Simulation summary

NbVN2 in Pmm2, No. 25, neutral antisite vanadium on the niobium sublattice, 32-atom cell
functional: GGA-PBE
average outward displacement of the defect's nearest neighbors: -0.042 Å
greatest distance moved by any host atom: 0.048 Å

TiNbAl6 in C2/m, No. 12, neutral point defect V_Al (next to 8 Al, 3 Nb and 1 Ti), 24-atom cell
functional: GGA-PBEsol
average outward displacement of the defect's nearest neighbors: -0.046 Å
greatest distance moved by any host atom: 0.158 Å

Al4Zr2C5 in R-3m, No. 166, neutral point defect V_C (next to 3 Al and 3 Zr), 44-atom cell
functional: GGA-PBEsol
average outward displacement of the defect's nearest neighbors: 0.100 Å
greatest distance moved by any host atom: 0.141 Å

ordered Cd0.5Hg0.5Se in R3m, No. 160, neutral point defect Se_Hg, 28-atom cell
functional: GGA-PBE
average outward displacement of the defect's nearest neighbors: 0.034 Å
greatest distance moved by any host atom: 0.138 Å